Simulation summary

cubic cupric selenide (CuSe) (F-43m, cubic) was studied in DFT-PBE, where its calculated density equals 5.69 g/cm^3, its energy above the convex hull of competing phases equals -15 meV per atom, its cohesive energy (E_coh) equals 3.20 eV per atom and its Fermi-level density of states equals 0.86 per eV per atom. Measurements on CuSe (P63/mmc) find a cohesive energy of 603 kJ/mol (heats of formation). Measurements on CuSe (klockmannite, P63/mmc) find a density of 6.122 g/cm³ (298 K, X-ray density).

Within r2SCAN+rVV10, triclinic AsHgO4Zn (P-1, triclinic) is found to have a calculated density of 6.38 g/cm^3, an energy above the convex hull of competing phases of 30 meV per atom and a cohesive energy (E_coh) of 3.68 eV per atom.